Simulation summary

GGA-PBEsol run on TaIrAl (10-10) (space group P-62m), 19.3 Å film finished: work function = 4.60 eV
GGA-PBEsol run on Ba2Zn, (110) film, about 12 Å thick, with Hf for the outermost Ba finished: work function = 3.65 eV
LDA+SOC run on LaFeO3 (11-20) (space group R-3c), 5.4 Å film finished: work function = 4.70 eV
GGA-PBEsol run on ScInAl2N4 (010) (space group C2/m), 7.6 Å film finished: work function = 4.29 eV
BEEF-vdW run on PbO2, slab model of the (010) surface, about 15 Å thick, with S for the outermost O finished: work function = 6.36 eV
HSE run on Hf5MoFe4 (110) (space group P4/mmm), 4.4 Å film finished: work function = 3.86 eV
optB88-vdW run on CaMg2Cu4, (100) film, about 8 Å thick (on the ordered crystal's own axes), with Ag for the outermost Cu finished: work function = 3.96 eV
r²SCAN run on LaPdGe2, slab model of the (001) surface, about 9 Å thick, with Y for the outermost La finished: work function = 4.24 eV
r²SCAN run on TiTaC (11-20) (space group P3m1), 6.1 Å film finished: work function = 3.32 eV
r2SCAN+D3(BJ) run on HfTaAg (space group P4/nmm), (001) surface, 9.6 Å film finished: work function = 4.21 eV
r2SCAN+rVV10 run on ZrCoC (space group P-62m), (10-10) surface, 5.1 Å film finished: work function = 3.45 eV
r²SCAN run on Ca4Mg (110) (space group P-421c), 5.0 Å film finished: work function = 2.65 eV
GGA-PBEsol run on Tc2P3 (100) (space group C2/m), 5.1 Å film finished: work function = 4.88 eV
DFT-LDA run on Sc4SbTe3 (100) (space group I4/mmm), 8.7 Å film finished: work function = 3.70 eV
DFT-LDA run on ZrIr6Al5 (010) (space group Cmmm), 18.8 Å film finished: work function = 5.08 eV
r²SCAN run on ScPt2Zn (110) (space group P4/mmm), 9.3 Å film finished: work function = 4.28 eV
BEEF-vdW run on Hf2ZrNbN3 (11-20) (space group R3m), 7.9 Å film finished: work function = 3.60 eV
HISS run on V2ZnN (10-10) (space group P63/mmc), 5.0 Å film finished: work function = 4.05 eV
r2SCAN+D3(BJ)-ATM run on Ag5Cu3 (100) (space group C2/m), 13.5 Å film finished: work function = 4.27 eV
DFT-LDA run on InSb2S4F, magnesium dopant on an antimony site (5-fold site) in a sheet, 1 in 8 (remark: doubtful) finished: work function = 5.83 eV
GGA-PBEsol run on La5GaSe4 (100) (space group I4/m), 9.6 Å film finished: work function = 2.68 eV
r²SCAN run on TiWN (110) (space group I41md), 8.9 Å film finished: work function = 3.55 eV
HSE run on Ti3Ru (110) (space group Fm-3m), 8.8 Å film finished: work function = 4.23 eV
HSE run on TiWO3 (100) (space group C2/m), 15.6 Å film finished: work function = 3.80 eV